Simulation summary

| compound | symmetry | theory | result |
|---|---|---|---|
| C7H4AgNO5 | P21/c, No. 14 | HSE06 | theoretical minimum direct band gap 3.22 eV; theoretical band gap with SOC 2.87 eV |
| Y6Al2C | Fm-3m, No. 225 | r2SCAN | formation energy -0.38 eV/atom |
| TiTa2Ge6 | C222, No. 21 | r2SCAN | formation energy -0.28 eV/atom |
| Cu2Sc2Ge4O13 | P21/m | r2SCAN+U | avg. Bader charge (Cu) 1.26 e; avg. Bader charge (Sc) 2.16 e; avg. Bader charge (Ge) 2.50 e; avg. Bader charge (O) -1.30 e |
| Sr3ScSn6 | R-3c, No. 167 | r2SCAN | closest Sn–Sn contact distance 2.84 Å; closest Sc–Sn contact distance 3.07 Å; closest Sr–Sn contact distance 3.35 Å |
| Sr2CuTaO6 | C2/m | r2SCAN | c-axis electron effective mass 0.40 m₀; b-axis electron effective mass 0.54 m₀ |
| Ca6InGa | I4/mmm, No. 139 | r2SCAN | G-modulus 16.4 GPa; elastic modulus 40.2 GPa; Poisson's ratio ν 0.23; crystal density 2.55 g/cm^3; bulk modulus B 24.6 GPa; elastic anisotropy (universal index) 0.81 |
| RhAuIn2 | P4/mmm, No. 123 | r2SCAN | mean Rh Bader volume 18.4 Å3; mean Au Bader volume 22.0 Å3; mean In Bader volume 16.0 Å3 |
| Y4SbAsS2 | P2/m, No. 10 | r2SCAN | imaginary part of the interband dielectric function at 0.5 eV 24; imaginary part of the interband dielectric function at 0.75 eV 10; imaginary part of the interband dielectric function at 1 eV 5.0; imaginary part of the interband dielectric function at 1.25 eV 3.7; imaginary part of the interband dielectric function at 1.5 eV 3.3; imaginary part of the interband dielectric function at 2 eV 4.2 |
| PbAcCuS3 | P21/m, No. 11 | r2SCAN+rVV10 shifted to the HSE06 gap | theoretical E_onset − Eg 0.35 eV; direct absorption edge (α = 10 μm⁻¹) 3.58 eV; direct absorption coefficient at 589 nm 0.00 per μm; ideal solar cell efficiency for a 0.5 μm thick absorber with direct absorption only 10.2 % |
| CaTi11O20 | P-1, No. 2 | r2SCAN+U | formation energy -3.25 eV/atom |
| Sr2WO5 | Cmcm, No. 63 | r2SCAN | mean Sr Bader volume 19.0 Å3; mean W Bader volume 8.8 Å3; mean O Bader volume 16.9 Å3 |